We ran transition-state theory on HSE06-D3(BJ)//r2SCAN+rVV10 on the reaction Ga(C2H5)3(g) → Ga(C2H5)2* + C2H5* (dissociative adsorption; Ga(C2H5)2 goes to the P atom and C2H5 to the In atom) at two bonded surface atoms (bare In and bare P) on clean (111)A surface of InP with 2×2 reconstruction (lateral cell area of 1.80 nm²) (remark: r2SCAN+rVV10 missed its lab check on barriers) and found that its lg(k/s⁻¹), adsorbed state → TS, at 400 °C is 11.0, its lg(k/s⁻¹), adsorbed state → TS, at 550 °C is 11.2 and its lg(k/s⁻¹), adsorbed state → TS, at 700 °C is 11.3. We ran r2SCAN + transition-state theory with a kT/h prefactor on a regular Hf-O bond near the interface of HfO2 on Ge(001) (1.8 Å into the amorphous HfO2 from interface 1, the upper (001) face of Ge against HfO2, total charge 0, reaction: among the atoms of Hf-O + HF, a step that breaks O-Hf, O-Hf, O-Hf, O-Hf, Hf-O and O-H and forms O-Hf and O-H) (remark: one path at one site in one model; a more direct path may be much lower; not checked against measurements) and found that its decadic logarithm of the forward rate constant in 1/s, corrected for zero-point energy, at 125 °C is -9.9, its decadic logarithm of the forward rate constant in 1/s, corrected for zero-point energy, at 400 °C is -0.3, its log10 of the backward rate constant in s⁻¹, including ZPE correction, at 125 °C is -17.3 and its log10 of the backward rate constant in s⁻¹, including ZPE correction, at 400 °C is -4.7. When the vacancy–Mg complex (Va_N–Mg_Al) in wurtzite AlN (charge -1, spin 1/2, about Cs symmetry, nucleus: Mg with 3 N at 2.03 to 2.07 Å, part of the defect, 3.0 Å from the atom with the most spin) is calculated with PBEsol on HSE06 geometries, the magnesium-25 quadrupole coupling constant eQV_zz/h is 10.0 MHz and the Voronoi spin population of the atom is 0.060 electrons. When Mo on Ta's site at the ⟨100⟩ edge dislocation in Ta (Im-3m) (b = ⟨100⟩, ξ ∥ ⟨011⟩, (011) glide plane, defect repeated periodically every 9.3 Å along the line) is calculated with GGA-PBEsol, the bulk value of the shortest Mo bond length is 2.79 Å and the Löwdin charge of Mo in the bulk is 0.08 e. We ran r²SCAN on a Ga atom (bonded to 4 O; 3.34 Å from the defect) at an O vacancy holding one H (charge -1; as H on metal; the missing O was bonded to 3 Ga; nearest metals Ga at 1.6 Å, Ga at 1.7 Å, Ga at 2.2 Å, Ga at 3.2 Å and Ga at 3.3 Å) in amorphous Ga-Zn oxide (Ga:Zn = 5:1) (remark: such values missed their lab check; a learned potential made the glass; metals trap two of the electrons) and found that its nuclear quadrupole coupling constant C_Q of ⁷¹Ga is 16.7 MHz and its electric field gradient asymmetry parameter is 0.77. When single-layer GaSe-structured InTe atop a polar single layer of α-In₂Se₃-structured Ga₂Se₃ (√3×√3 on 2×2 cells, rotated by 30°, the polar layer strained to fit, the polar layer's dipole towards GaSe-type InTe, which lies on its fourfold side) is calculated with HSE06 on r2SCAN+rVV10 geometries (remark: not checked against measurements), the valence band maximum relative to the vacuum above (at 0.54 of the way from Γ to M in the supercell's folded zone) is -5.173 eV, the layer-projected weight of the valence band maximum (VBM) on layer 1 from the bottom is 100 %, the layer-projected weight of the valence band maximum (VBM) on layer 2 from the bottom is 0.00 %, the E_CBM at the supercell Γ point with the upper vacuum level set to zero is -3.644 eV, the CBM weight on layer 1 from the bottom is 17 % and the CBM weight on layer 2 from the bottom is 83 %. When an O atom (bonded to 1 Ga and 2 Zn; to 1 Ga and 3 Zn without the defect; 3.87 Å from the defect) at interstitial H (charge -1; as a hydroxyl; nearest metals Zn at 2.3 Å, Zn at 2.5 Å, Zn at 2.8 Å, Zn at 3.0 Å and Zn at 3.4 Å) in amorphous GaZnO_x (Ga/Zn = 1/5) is calculated with r²SCAN (remark: not checked against measurements; a learned potential made the glass; metals trap two of the electrons, and in HSE06 such forms are almost never as stable as charge +1; includes a lasting rearrangement of the glass; without the cell's charged background, about 0.2 eV higher per unit of positive charge; with the core hole its sign may differ), the O 1s BE shift (initial state only) vs. mean O BE of the defect-free film is -0.11 eV and the initial-state contribution to the O 1s binding energy shift, referenced to the same atom with no defect present is -0.35 eV. When an ordered monolayer of the carboxylic acid C19H38O2 (R-COOH → RCOO* + H*, R = octadecyl, H* on a surface anion) on clean wz-ZnO(10-10) surface (coverage 4.47 molecules nm⁻², 3 per surface cell) is calculated with rev-vdW-DF2 (remark: not checked against measurements), the grafting energy per molecule from the vapour onto the ungrafted surface (favourable when negative) is -3.41 eV and the ΔE_rxn per unit area (vs uncoated surface + gas, negative if exothermic) is -15.3 eV/nm². We ran HISS on the vacancy–Sn complex (Va_Ga–Sn_Ga) in zinc blende GaAs (overall spin moment 1 μB when the defect charge is -1, 0 μB when it is -2) (remark: such values missed their lab check) and found that its vertical optical emission energy, conduction band to defect, charge -1 before capture is 0.66 eV, its vertical photoionization energy for electron emission from charge state -2 is 1.25 eV, its photon energy of vertical emission on hole capture at charge -2, if radiative is 0.47 eV and its vertical excitation energy from the VBM to the defect level, initial charge state -1 is 1.05 eV. We ran r2SCAN with HSE06 band edges on an As atom occupying a Zn lattice site (As_Zn) in MgZn₇Se₈ (F-43m) (ordered alloy, Wyckoff position 4b, coordinated by 4 Se at an average distance of 2.47 Å) (remark: such peaks were too low in GaN) and found that its vertical emission energy for radiative hole capture by the 0 state is 0.98 eV. We ran HSE06 ΔSCF on r2SCAN+rVV10 geometries on a C atom (bonded to 2 H, N and C; C-N 1.46 Å, C-C 1.53 Å; one of 3 alike) of intact adsorbed Hf(NEtMe)4 on fluorinated monoclinic HfO2(-111), with 18.3 F per nm² (coverage 0.76 per nm²) (remark: not checked against measurements; the surface is metastable, as it has a lower form; a bond of the surface opens) and found that its ΔBE(C 1s) vs. gas-phase TEMAHf (reference C bonded to 2 H, N and C) is 0.86 eV. We ran HSE06 on r2SCAN+rVV10 geometries on tetragonal (P42/nmc) HfO2 with Y on 6.25% of the cation sites and Mo on 3.12% of the cation sites (stress-free, one quasi-random Hf29Y2MoO64 cell) (remark: the same calculation in r2SCAN+rVV10 missed its lab check) and found that its ΔE vs. Pca2_1 is 34.3 meV per formula unit. We ran HISS on Ga vacancy near the pseudomorphic Al₀.₂₅Ga₀.₇₅N/GaN(0001) interface (depth 3.6 Å in GaN, interface 1 = Ga-polar (0001) GaN meeting Al₀.₂₅Ga₀.₇₅N, 4 N nearest neighbours) (remark: one site in one model; a broken-symmetry spin state; the same calculation in HSE06 missed its lab check) and found that its effective electron correlation energy, U_eff, of the defect in charge state 0 is 0.45 eV. When an ordered monolayer of the aminosilane C8H21NSi (O-H* + R-SiMe2(NMe2) → O-SiMe2R* + HNMe2, R = butyl) on hydroxylated α-Al₂O₃(1-102) (terminal OH: 4.1 per nm², bridging OH: 4.1 per nm²) is calculated with rev-vdW-DF2 (remark: not checked against measurements; a small difference, which magnifies errors), the grafting energy per additional molecule between grafting densities of 2.05 and 2.74 nm⁻² (negative = favourable) is -0.7 eV. We ran r2SCAN+rVV10 on the reaction O-H* + SnCl4 → O-SnCl3* + HCl (first ligand exchange) on amorphous InGaZnO₄ with 6.9 × 10¹⁴ OH groups/cm² (lateral cell size 1.16 nm²) (remark: one patch of a glass that a learned potential made; other bonds change too) and found that its zero-point energy correction to the reaction energy (separated reactants to separated products) is -0.12 eV. When Pt(CH₂CHCH₂)₂ + CH₄ → PtH(CH₂CHCH₂)₂(CH₃) (gas phase, oxidative addition) is calculated with transition-state theory with Eckart tunneling on ωB97M-V//ωB97X-D3(BJ) (remark: this method missed its lab check on rates; may be far slower at low pressure), the common logarithm of the high-pressure limiting rate coefficient in cm³ molecule⁻¹ s⁻¹ at 100 °C is -38.1, the common logarithm of the high-pressure limiting rate coefficient in cm³ molecule⁻¹ s⁻¹ at 200 °C is -32.7, the common logarithm of the high-pressure limiting rate coefficient in cm³ molecule⁻¹ s⁻¹ at 300 °C is -29.1 and the common logarithm of the high-pressure limiting rate coefficient in cm³ molecule⁻¹ s⁻¹ at 400 °C is -26.5. We ran rev-vdW-DF2 on NO_ads → N_ads + O_ads on the (111) surface of platinum and found that its N-O bond length in the transition state (breaking bond) is 1.86 Å, its magnitude of the TS imaginary frequency with the slab atoms held fixed is 332 cm⁻¹, its net Bader charge of the adsorbate at the transition state is -0.90 e and its change in forward activation energy on including zero-point energy is -0.05 eV. We ran HSE06 on r2SCAN geometries on an O atom (bonded to 4 Zn; 3.97 Å from the defect) at interstitial H (charge +1; as a hydroxyl; nearest metals Zn at 2.3 Å, Zn at 2.4 Å, Zn at 2.5 Å, Zn at 2.5 Å and Zn at 2.8 Å) in amorphous InZnO_x (In/Zn = 1/5) (remark: such values missed their lab check; a learned potential made the glass) and found that its ¹⁷O C_Q is -3.06 MHz. When the C–C complex (C_Si–C_Si) in beta-Si₃N₄ (spin state with total moment 1 μB for defect charge -1 and 0 μB for defect charge -2, metastable form of the defect at charge -2) is calculated with r²SCAN (remark: one charge is never the lowest (negative U); this method missed its lab check), the (-/2-) defect level above the top of the valence band is 3.92 eV and the (-/2-) defect level below the bottom of the conduction band is 1.07 eV. We ran r2SCAN+rVV10 on a zero-bias junction of w-Zn₀.₆₇Mg₀.₃₃O(0001) with N-terminated ZrN(111) on both sides (8 cation layers thick, ordered alloy with zigzag minority-cation chains, rock-salt ZrN strained to match the film, abrupt single-domain model, interface with the polarization pointing toward it) (remark: not checked against measurements; an electrode reconstructed) and found that its areal density of contacts between zinc in the film and nitrogen in the electrode is 7.3 per nm², its shortest Zn(film)–N(electrode) distance is 2.02 Å, its avg. contact length, film Zn to electrode N is 2.02 Å, its areal density of contacts between magnesium in the film and nitrogen in the electrode is 3.7 per nm², its shortest Mg(film)–N(electrode) distance is 2.09 Å and its avg. contact length, film Mg to electrode N is 2.09 Å. We ran LAK on r2SCAN geometries on an O atom (bonded to 4 In; 3.14 Å from the defect) at an O vacancy (charge +2; the missing O was bonded to 3 In and 1 Ga; nearest metals Ga at 2.0 Å, In at 2.3 Å, In at 2.7 Å, In at 2.8 Å and In at 3.1 Å) in amorphous In-Ga oxide (In:Ga = 3:1) (remark: such values missed their lab check; a learned potential made the glass) and found that its ¹⁷O C_Q is 1.99 MHz. We ran r2SCAN on HSE06 geometries on the vacancy–S complex (Va_Si–S_C) in 4H-SiC (4H polytype, charge -1, spin 1/2, on the hexagonal site of C and the quasi-cubic site of Si, about C1 symmetry, nucleus: C with 4 Si at 1.87 to 1.91 Å, 2.91 Å from the atom with the most spin) (remark: in a test radical the isotropic part was over 25% off the all-electron value) and found that its ¹³C Fermi contact term a is 20.4 MHz and its ¹³C anisotropic hyperfine parameter b (A∥ = a + 2b) is 5.11 MHz. We ran r²SCAN on a Ga atom (bonded to 4 O; 3.92 Å from the defect) at interstitial H (charge -1; as a hydroxyl; nearest metals Zn at 2.4 Å, Zn at 2.4 Å, Zn at 2.6 Å, Zn at 2.7 Å and Zn at 3.2 Å) in amorphous GaZnO_x (Ga/Zn = 1/1) (remark: such values missed their lab check; a learned potential made the glass; metals trap two of the electrons; includes a lasting rearrangement of the glass) and found that its nuclear quadrupole coupling constant C_Q of ⁷¹Ga is -9.6 MHz and its electric field gradient asymmetry parameter is 0.74. When a surface O atom (bonded to Si, and to Nb of the adsorbate; level with the adsorbate-free surface's top heavy atom; one of 2 alike) beside the adsorbed product of the step O-H* + O-NbCl4* → (O)2NbCl3* + HCl (earlier: NbCl5 binds at O-H and loses Cl as HCl) on amorphous SiO2 with 4.1 OH per nm² (coverage 0.69 per nm²) is calculated with r2SCAN+rVV10 (remark: one small patch, and a learned potential made the glass; the surface is metastable, as it has a lower form; the product may have lower forms), the bonded O–Si distance is 1.62 Å and the d(O–Nb_ads) is 1.89 Å. When a surface Mg atom (bonded to 4 O, and to 2 F of the adsorbate; level with the adsorbate-free surface's top heavy atom; one of 2 alike) beside reacted hexafluorobutadiene (split into C4F5 (on Mg and O) and F (on Mg)) on bare, unpassivated (100) MgO (0.71 nm⁻² coverage) is calculated with PBEsol ΔSCF on r2SCAN+rVV10 geometries (remark: its lab check passed, but had no case like this; other products may be lower), the XPS chemical shift of Mg 2p3/2 from the substrate component is 1.05 eV. We ran r²SCAN on Zn at the Rh Σ3 (111)[1-10] symmetric tilt GB (fcc) (most stable solute configuration, Γ = 1/0.75 atoms/nm²) and found that its d_min(Zn-Rh) at the Zn solute is 2.69 Å, its Zn solute charge from Bader analysis is 0.51 e and its V_Voronoi of the Zn solute is 13.7 Å³. When Au on C's site in C (Fd-3m) (charge -1, spin 1, about C3v symmetry, nucleus: C with 3 C at 1.48 to 1.49 Å and 1 Au at 1.89 Å, 1.89 Å from the atom with the most spin) is calculated with r2SCAN on HSE06 geometries (remark: in a test radical the isotropic part was over 25% off the all-electron value), the ¹³C Fermi contact term a is -3.98 MHz and the ¹³C anisotropic hyperfine parameter b (A∥ = a + 2b) is -1.53 MHz. We ran GGA-PBEsol on non-centrosymmetric orthorhombic ZrO₂ (Pca2_1) with a cation-site Al fraction of 12.5%, a compensating O-site vacancy fraction of 3.12% and the dopants filling neighbouring cation sheets one at a time perpendicular to the a direction (homogeneous switching via polar/spacer layer exchange, stress-free Zr₂₈Al₄O₆₂ cell) (remark: not checked against measurements; the polar phase is strongly distorted) and found that its ferroelectric switching barrier is 42.0 meV per formula unit, its energy difference between the reversed and initial states at fixed dopant positions is 38.3 meV per formula unit and its half of the polarisation reversal 2P_s along the c-axis is 36.1 μC/cm². We ran r2SCAN on r2SCAN+rVV10 geometries on the reaction Si-O + HCl → Si-Cl + H-O of one molecule with one Si-O bond in borosilicate glass with four B to 15 Si (modelled as Si30B8O72) (at one 1.62 Å bond picked for a low transition state, with the attacked Si bonded to 4 O, and the leaving O to 2 Si at an angle of 127° to the bond) (remark: barely checked against measurements; the glass is a bond-switching model; probably about 0.2 eV too low, to judge by coupled cluster on molecules) and found that its ΔE‡ (relative to the separated gas molecule and glass) is 1.06 eV and its E_act with respect to the molecule's most favorable state next to the bond is 1.27 eV. We ran GGA-PBEsol on in-plane Mg diffusion in the Σ5 (210)/[001] symmetric tilt GB of BCC Mo (remark: the same calculation in r2SCAN missed its lab check; may depend on the cell's width) and found that its Mg_Mo–V_Mo pair migration barrier along [001] is 2.36 eV, its Mg_Mo–V_Mo pair migration barrier along [1-20] is 2.89 eV and its E_m(Mg_i) along [1-20], interstitial or interstitialcy is 1.91 eV. We ran r²SCAN on a free-standing 3.1 nm thick (0001) film of Al3Ir (P63/mmc) (24 atomic layers, both faces Al-terminated and cut 1.32 Å above the next Al/Ir layer) (remark: magnetic here, unlike the bulk, perhaps spuriously) and found that its Fermi-level DOS per atom is 0.202 states/(eV atom). We ran PBEsol ΔSCF on HSE06 geometries on a C atom (bonded to 3 Si at 1.78 to 1.80 Å; 3.3 Å from the defect's centre; 1.2 Å into the 4H-SiC from the interface) at interstitial C (charge 0; 1.1 Å into the amorphous SiO2 from the interface) in a stack of SiO₂ on (1-100) 4H-SiC (remark: atoms' shifts narrowly missed their lab check; one small model of the interface) and found that its C 1s BE shift vs. the same atom without the defect is -3.03 eV, its initial-state component of the C 1s CLS vs. the same atom in the defect-free cell is -2.60 eV and its final-state term of ΔE_B(C 1s) relative to the same atom in the defect-free model is -0.43 eV.